## Hf2TiTe6 in #164
r2SCAN+D3(BJ)-ATM results
E_f: -0.9 eV/atom

## zinc oxide (ZnO), biaxially strained by -2.25% in the (10-10) plane, cell otherwise fixed
rev-vdW-DF2 results
theoretical lowest direct bandgap: 0.794 eV
experiment: unstrained ZnO (P63mc): band gap 3.2 eV (bulk)

## YbLu3Co8 in P-4m2
optB88-vdW results
remark: 4f moments left out
density of states within about 0.4 eV of the Fermi energy: 1.271 states/eV per atom
near-E_F spin polarization: -36.62 %
largest atomic spin magnetic moment: 0.881 μ_B

## MgZn2Te3 in #44
PET-OMAD-S+D3(BJ) (machine-learned potential) results
remark: without LO-TO splitting
maximum zone-center phonon frequency (no LO-TO splitting): 277 cm-1

## strontium monosilicide (SrSi) in #62
DFT-r2SCAN results
remark: doubtful
electrical resistivity at 300 K: 42 uOhm cm

## LaFe2Al in R-3m
AM05+SOC results
density of states within about 0.2 eV of the Fermi energy: 0.834 states/eV per atom
largest atomic spin magnetic moment: 1.875 μ_B
largest magnitude of the atomic orbital moment μ_L: 0.048 μ_B

## IrPdO4 in #65, +1.5% (001) biaxial strain
DFT-PBEsol results
remark: doubtful; without LO-TO splitting
maximum zone-center phonon frequency (no LO-TO splitting): 695 cm-1

## Cu2SiS3 in #36, +2.25% (010) biaxial strain
PET-OMat-S (machine-learned potential) results
energy relative to the unstrained structure: 7.759 meV per atom
mean in-plane normal stress in the tension-positive convention: 3.060 GPa

## Sc3SiC in Pm-3m
DFT-PBEsol results
density of states within about 0.2 eV of the Fermi energy: 0.450 states/eV per atom
modulus of rigidity (Hill average): 93.09 GPa
modulus of elasticity (Hill average): 220.2 GPa
elastic tensor component C11: 273.4 GPa
elastic tensor component C12: 36.84 GPa
elastic tensor component C44: 79.25 GPa

## KNaIn2Br4 in #10
DFT-PBEsol results
remark: without LO-TO splitting
maximum zone-center phonon frequency (no LO-TO splitting): 141 cm-1

## MgIn2GeN4 in #121
DFT-HSE06 results
theoretical lowest direct bandgap: 1.956 eV

## Ti2Pt2GaSb in #122
DFT-r2SCAN results
E_f: -1.0 eV/atom

## Ti4MgCd in #65
DFT-r2SCAN results
remark: doubtful: the average over energy may be far from the value at the Fermi level itself, and can even change the other way
density of states within about 0.4 eV of the Fermi energy: 0.637 states/eV per atom

## C3IN in #11
rVV10 results
E_f: 0.6 eV/atom

## L12 Cu3Ag in Pm-3m
EAM (force field) results
remark: without LO-TO splitting
maximum zone-center phonon frequency (no LO-TO splitting): 226 cm-1

## SrLaAu2P2 in #164
WC results
density of states within about 0.2 eV of the Fermi energy: 0.355 states/eV per atom